Calculated properties

- trigonal KLiIrCl6 [P312]: MACE-MPA-0 (machine-learned potential) elastic modulus C44 5.67 GPa, ν_VRH 0.302, longitudinal sound speed in the polycrystalline material 2.691 km/s, transverse sound velocity v_t of the polycrystalline aggregate 1.432 km/s, Debye characteristic temperature from elastic data 155.8 K